Calculated properties

According to rev-vdW-DF2, Sb substituting for one Ru atom 0.8 Å beneath the stepped Ru(10-15) surface (remark: this method missed its lab check on pure metals) has a substitutional impurity formation energy (μ_Sb set by gaseous SbH3 minus 3/2 H2, μ_Ru by bulk solid Ru) of -2.90 eV and a ΔE_seg (this site minus the equivalent site at 3.9 Å depth) of -2.34 eV.

According to r2SCAN+rVV10, the reaction aniline → NHPh* + H* (by N-H scission, with the H going to the surface's O) on (2×1)-O/W(110) with 1/2 ML of O at 3-fold sites (cell footprint 1.13 nm²) has a H–O separation at the saddle point for the bond that forms of 1.08 angstrom, a N–H separation at the saddle point for the bond that breaks of 1.47 angstrom and a minimum possible magnitude of the transition state's imaginary frequency of 233 cm⁻¹.

According to transition-state theory on r2SCAN+rVV10, C6H6 adsorbed on methylated amorphous SiO2 with 2.8 × 10¹⁴ Si-CH3/cm² and 1.4 × 10¹⁴ OH/cm² (SiOCH model) (cell footprint 1.45 nm²) (remark: not checked against measurements; one patch of a glass that a learned potential made; the slab may have a lower form) has an Arrhenius parameter Ea of molecular desorption at 250 °C of 0.46 eV, a log10(ν_des / s⁻¹) for desorption of the intact molecule at 250 °C of 15.1, a common logarithm of k_des in s⁻¹ for the molecularly adsorbed species leaving intact at 150 °C of 9.5, a common logarithm of k_des in s⁻¹ for the molecularly adsorbed species leaving intact at 250 °C of 10.6, a common logarithm of k_des in s⁻¹ for the molecularly adsorbed species leaving intact at 350 °C of 11.3 and a common logarithm of k_des in s⁻¹ for the molecularly adsorbed species leaving intact at 450 °C of 11.8.

At the transition-state theory on optB88-vdW//r2SCAN+rVV10 level, the reaction O-H* + Ru(EtCp)(dmpd) → O-Ru(EtCp)* + Hdmpd (Ru(EtCp)(dmpd) = (2,4-dimethylpentadienyl)(ethylcyclopentadienyl)ruthenium) on Cu2O(100) with 5.6 bridging OH per nm² (a model of copper's native oxide) (1.43 nm² cell, gas at 10 Pa) (remark: r2SCAN+rVV10 missed its lab check on sticking probabilities; crowded by its periodic images; the saddle may be that of another motion) shows a log10 of the net rate per site in s⁻¹ at 150 °C, ignoring competing reactions of -2.8, a log10 of the net rate per site in s⁻¹ at 250 °C, ignoring competing reactions of -2.6, a log10 of the net rate per site in s⁻¹ at 350 °C, ignoring competing reactions of -2.4 and a log10 of the net rate per site in s⁻¹ at 450 °C, ignoring competing reactions of -2.3.